Relaxed structures from a DFT study of CO adsorbed on Mo(110) precovered with 8.9 Cl per nm²

They can include metastable forms and reference structures, such as a clean host or a free molecule. Learned potentials proposed many of the starting structures, and made any amorphous part.

A slab (CCl10Mo64O), relaxed in rev-vdW-DF2 with the first 32 atoms held:
76
Lattice="10.9074 0 0 -3.6358 10.2836 0 0 0 22.5" pbc="T T F"
Mo 0 0 6
Mo 2.727 0 6
Mo 5.454 0 6
Mo 8.181 0 6
Mo -0.909 2.571 6
Mo 1.818 2.571 6
Mo 4.545 2.571 6
Mo 7.272 2.571 6
Mo -1.818 5.142 6
Mo 0.909 5.142 6
Mo 3.636 5.142 6
Mo 6.363 5.142 6
Mo -2.727 7.713 6
Mo 0 7.713 6
Mo 2.727 7.713 6
Mo 5.454 7.713 6
Mo 0.909 1.285 8.226
Mo 3.636 1.285 8.226
Mo 6.363 1.285 8.226
Mo 9.089 1.285 8.226
Mo 0 3.856 8.226
Mo 2.727 3.856 8.226
Mo 5.454 3.856 8.226
Mo 8.181 3.856 8.226
Mo -0.909 6.427 8.226
Mo 1.818 6.427 8.226
Mo 4.545 6.427 8.226
Mo 7.272 6.427 8.226
Mo -1.818 8.998 8.226
Mo 0.909 8.998 8.226
Mo 3.636 8.998 8.226
Mo 6.363 8.998 8.226
Mo 2.726 0 10.425
Mo 1.831 2.556 10.396
Mo 4.561 2.568 10.368
Mo 3.629 5.143 10.444
Mo 6.362 5.143 10.373
Mo 8.183 7.7 10.374
Mo 0.018 0.009 10.46
Mo 5.44 0.003 10.492
Mo 8.16 0.009 10.545
Mo 7.272 2.568 10.488
Mo 9.996 2.565 10.509
Mo 9.088 5.142 10.478
Mo 0.884 5.163 10.521
Mo -0.01 7.719 10.498
Mo 2.718 7.721 10.545
Mo 5.451 7.716 10.463
Mo 3.653 1.482 12.515
Mo 5.459 3.86 12.531
Mo -1.911 8.818 12.509
Mo 0.123 3.755 12.588
Mo 2.7 3.917 12.621
Mo 1.812 6.429 12.643
Mo 7.289 6.417 12.552
Mo 0.951 1.255 12.68
Mo 9.129 1.271 12.658
Mo 8.163 3.901 12.73
Mo 3.623 8.998 12.664
Mo 6.299 8.985 12.671
Mo 0.828 9.094 12.745
Mo 6.366 1.337 12.826
Mo 4.592 6.37 12.753
Mo -0.952 6.361 12.868
C 6.37 5.135 14.047
Cl 2.727 0.012 14.345
Cl 4.783 2.506 14.528
Cl 10.496 0.465 14.624
Cl 7.912 2.191 14.617
Cl -0.97 4.536 14.628
Cl 3.05 5.37 14.603
Cl 0.618 7.326 14.624
Cl -2.544 7.444 14.568
Cl 4.953 8.059 14.6
Cl 2.39 9.862 14.647
O 6.373 5.114 15.256

A slab (CCl10Mo64O), relaxed in rev-vdW-DF2 with the first 32 atoms held:
76
Lattice="10.9074 0 0 -3.6358 10.2836 0 0 0 22.5" pbc="T T F"
Mo 0 0 6
Mo 2.727 0 6
Mo 5.454 0 6
Mo 8.181 0 6
Mo -0.909 2.571 6
Mo 1.818 2.571 6
Mo 4.545 2.571 6
Mo 7.272 2.571 6
Mo -1.818 5.142 6
Mo 0.909 5.142 6
Mo 3.636 5.142 6
Mo 6.363 5.142 6
Mo -2.727 7.713 6
Mo 0 7.713 6
Mo 2.727 7.713 6
Mo 5.454 7.713 6
Mo 0.909 1.285 8.226
Mo 3.636 1.285 8.226
Mo 6.363 1.285 8.226
Mo 9.089 1.285 8.226
Mo 0 3.856 8.226
Mo 2.727 3.856 8.226
Mo 5.454 3.856 8.226
Mo 8.181 3.856 8.226
Mo -0.909 6.427 8.226
Mo 1.818 6.427 8.226
Mo 4.545 6.427 8.226
Mo 7.272 6.427 8.226
Mo -1.818 8.998 8.226
Mo 0.909 8.998 8.226
Mo 3.636 8.998 8.226
Mo 6.363 8.998 8.226
Mo 8.177 0.005 10.395
Mo 1.818 2.584 10.439
Mo 9.993 2.573 10.396
Mo 0.906 5.143 10.398
Mo 3.633 5.144 10.377
Mo 2.725 7.715 10.399
Mo 5.442 7.708 10.439
Mo 0 0 10.466
Mo 2.729 0.008 10.503
Mo 5.454 0 10.509
Mo 4.566 2.549 10.518
Mo 7.276 2.568 10.506
Mo -1.818 5.142 10.51
Mo 6.391 5.13 10.518
Mo 0 7.713 10.484
Mo 8.174 7.707 10.503
Mo 9.06 1.304 12.531
Mo -0.035 3.781 12.529
Mo 1.944 6.336 12.498
Mo 3.698 9.062 12.53
Mo 3.595 1.304 12.642
Mo 2.735 3.848 12.636
Mo 5.341 3.937 12.565
Mo 4.555 6.424 12.637
Mo 7.24 6.46 12.643
Mo 0.928 1.28 12.686
Mo -0.883 6.4 12.729
Mo -1.772 8.965 12.701
Mo 0.945 8.986 12.729
Mo 6.377 8.98 12.684
Mo 6.397 1.268 12.878
Mo 8.211 3.829 12.874
C -0.701 8.207 14.275
Cl 2.493 7.857 14.447
Cl 0.693 5.318 14.451
Cl 7.952 0.171 14.577
Cl 4.77 0.414 14.624
Cl 2.382 2.404 14.63
Cl 9.767 2.729 14.574
Cl 6.423 3.173 14.617
Cl 8.472 5.647 14.623
Cl 5.799 7.237 14.63
Cl -3.115 9.915 14.588
O -0.5 8.066 15.442

A slab (CCl10Mo64O), relaxed in rev-vdW-DF2 with the first 32 atoms held:
76
Lattice="10.9074 0 0 -3.6358 10.2836 0 0 0 22.5" pbc="T T F"
Mo 0 0 6
Mo 2.727 0 6
Mo 5.454 0 6
Mo 8.181 0 6
Mo -0.909 2.571 6
Mo 1.818 2.571 6
Mo 4.545 2.571 6
Mo 7.272 2.571 6
Mo -1.818 5.142 6
Mo 0.909 5.142 6
Mo 3.636 5.142 6
Mo 6.363 5.142 6
Mo -2.727 7.713 6
Mo 0 7.713 6
Mo 2.727 7.713 6
Mo 5.454 7.713 6
Mo 0.909 1.285 8.226
Mo 3.636 1.285 8.226
Mo 6.363 1.285 8.226
Mo 9.089 1.285 8.226
Mo 0 3.856 8.226
Mo 2.727 3.856 8.226
Mo 5.454 3.856 8.226
Mo 8.181 3.856 8.226
Mo -0.909 6.427 8.226
Mo 1.818 6.427 8.226
Mo 4.545 6.427 8.226
Mo 7.272 6.427 8.226
Mo -1.818 8.998 8.226
Mo 0.909 8.998 8.226
Mo 3.636 8.998 8.226
Mo 6.363 8.998 8.226
Mo 0 0 10.418
Mo 2.708 0.021 10.447
Mo -0.893 2.561 10.434
Mo 1.824 2.584 10.354
Mo 5.443 7.703 10.354
Mo 8.155 7.724 10.447
Mo 4.559 10.272 10.434
Mo 5.448 0.004 10.51
Mo 4.551 2.561 10.522
Mo 7.275 2.568 10.541
Mo 3.639 5.14 10.45
Mo 6.374 5.14 10.522
Mo 9.084 5.145 10.51
Mo 0.922 5.151 10.462
Mo 0.004 7.71 10.517
Mo 2.723 7.697 10.462
Mo 1.063 1.436 12.512
Mo 6.273 8.803 12.511
Mo 6.43 1.241 12.648
Mo 2.647 3.743 12.556
Mo 8.245 3.808 12.648
Mo -0.006 3.896 12.626
Mo -1.01 6.471 12.627
Mo 4.625 6.541 12.556
Mo 3.597 8.991 12.625
Mo 0.834 9.079 12.627
Mo 9.198 1.209 12.697
Mo -1.84 9.015 12.727
Mo 3.727 1.247 12.787
Mo 5.404 3.892 12.792
Mo 1.898 6.37 12.775
Mo 7.339 6.353 12.787
Cl -3.516 10.199 14.274
Cl 3.609 5.161 14.417
C -1.073 8.469 14.504
Cl 7.764 0.289 14.594
Cl 5.225 2.079 14.638
Cl 2.196 2.216 14.606
Cl 9.587 2.867 14.594
Cl 7.053 4.664 14.639
Cl 0.237 5.587 14.565
Cl 5.915 7.475 14.606
Cl 2.082 8.198 14.565
O -0.852 8.312 15.643

A slab (CCl10Mo64O), relaxed in rev-vdW-DF2 with the first 32 atoms held:
76
Lattice="10.9074 0 0 -3.6358 10.2836 0 0 0 22.5" pbc="T T F"
Mo 0 0 6
Mo 2.727 0 6
Mo 5.454 0 6
Mo 8.181 0 6
Mo -0.909 2.571 6
Mo 1.818 2.571 6
Mo 4.545 2.571 6
Mo 7.272 2.571 6
Mo -1.818 5.142 6
Mo 0.909 5.142 6
Mo 3.636 5.142 6
Mo 6.363 5.142 6
Mo -2.727 7.713 6
Mo 0 7.713 6
Mo 2.727 7.713 6
Mo 5.454 7.713 6
Mo 0.909 1.285 8.226
Mo 3.636 1.285 8.226
Mo 6.363 1.285 8.226
Mo 9.089 1.285 8.226
Mo 0 3.856 8.226
Mo 2.727 3.856 8.226
Mo 5.454 3.856 8.226
Mo 8.181 3.856 8.226
Mo -0.909 6.427 8.226
Mo 1.818 6.427 8.226
Mo 4.545 6.427 8.226
Mo 7.272 6.427 8.226
Mo -1.818 8.998 8.226
Mo 0.909 8.998 8.226
Mo 3.636 8.998 8.226
Mo 6.363 8.998 8.226
Mo 4.539 2.581 10.371
Mo 7.265 2.569 10.444
Mo 6.363 5.136 10.372
Mo 9.087 5.14 10.428
Mo 5.463 7.711 10.42
Mo 8.175 7.705 10.377
Mo -0.914 10.276 10.449
Mo 5.436 0.001 10.451
Mo -0.897 2.567 10.543
Mo 1.825 2.566 10.513
Mo 3.635 5.151 10.479
Mo -0.003 7.727 10.465
Mo 2.701 7.729 10.512
Mo 4.554 10.279 10.507
Mo 7.273 10.271 10.515
Mo 0.935 5.125 10.554
Mo 3.753 1.445 12.533
Mo 5.421 3.831 12.521
Mo 7.225 6.471 12.539
Mo -1.924 8.831 12.535
Mo 6.401 1.302 12.62
Mo 9.079 1.299 12.637
Mo -0.943 6.345 12.63
Mo 4.543 6.425 12.641
Mo 3.724 8.95 12.607
Mo -0.006 3.862 12.669
Mo 8.12 3.932 12.721
Mo 1.799 6.469 12.657
Mo 1.015 1.258 12.774
Mo 6.264 9 12.783
Mo 0.826 9.109 12.752
Mo 2.747 3.959 12.931
C 6.382 5.12 14.008
Cl 2.703 0.013 14.382
Cl 10.248 0.412 14.621
Cl 7.736 2.228 14.558
Cl 4.354 2.827 14.571
Cl -1.353 4.806 14.601
Cl 3.196 5.829 14.65
Cl 0.441 7.362 14.566
Cl 7.67 7.839 14.559
Cl 2.529 9.736 14.594
Cl 1.199 3 14.672
O 6.347 5.113 15.216

A slab (Cl10Mo64), relaxed in rev-vdW-DF2 with the first 32 atoms held:
74
Lattice="10.9074 0 0 -3.6358 10.2836 0 0 0 22.5" pbc="T T F"
Mo 0 0 6
Mo 2.727 0 6
Mo 5.454 0 6
Mo 8.181 0 6
Mo -0.909 2.571 6
Mo 1.818 2.571 6
Mo 4.545 2.571 6
Mo 7.272 2.571 6
Mo -1.818 5.142 6
Mo 0.909 5.142 6
Mo 3.636 5.142 6
Mo 6.363 5.142 6
Mo -2.727 7.713 6
Mo 0 7.713 6
Mo 2.727 7.713 6
Mo 5.454 7.713 6
Mo 0.909 1.285 8.226
Mo 3.636 1.285 8.226
Mo 6.363 1.285 8.226
Mo 9.089 1.285 8.226
Mo 0 3.856 8.226
Mo 2.727 3.856 8.226
Mo 5.454 3.856 8.226
Mo 8.181 3.856 8.226
Mo -0.909 6.427 8.226
Mo 1.818 6.427 8.226
Mo 4.545 6.427 8.226
Mo 7.272 6.427 8.226
Mo -1.818 8.998 8.226
Mo 0.909 8.998 8.226
Mo 3.636 8.998 8.226
Mo 6.363 8.998 8.226
Mo 2.713 0 10.423
Mo 5.442 0.009 10.431
Mo 4.54 2.586 10.423
Mo 7.266 2.574 10.43
Mo 9.087 5.144 10.399
Mo 6.362 5.159 10.422
Mo -0.005 7.717 10.43
Mo 5.467 7.704 10.414
Mo 8.164 7.708 10.422
Mo -0.002 0.008 10.491
Mo 8.187 0.002 10.498
Mo 1.821 2.569 10.528
Mo 3.628 5.141 10.49
Mo 2.726 7.708 10.499
Mo -0.887 2.556 10.553
Mo 0.931 5.127 10.553
Mo 5.456 3.824 12.504
Mo 7.298 6.409 12.536
Mo -1.785 9.007 12.503
Mo 6.323 1.221 12.645
Mo 3.625 1.297 12.595
Mo 9.051 1.285 12.634
Mo 8.13 3.928 12.64
Mo -0.994 6.453 12.639
Mo 1.806 6.464 12.632
Mo 3.717 8.943 12.589
Mo -0.043 3.886 12.653
Mo 4.548 6.484 12.704
Mo 6.311 8.978 12.703
Mo 0.956 9.062 12.651
Mo 0.94 1.236 12.87
Mo 2.785 3.848 12.872
Cl 7.7 2.288 14.516
Cl 0.41 7.403 14.515
Cl 2.442 0.051 14.574
Cl 10.166 0.283 14.625
Cl 4.399 2.826 14.575
Cl -1.458 4.888 14.585
Cl 3.122 5.752 14.626
Cl 6.261 7.145 14.614
Cl 2.557 9.76 14.604
Cl 1.143 3.049 14.662
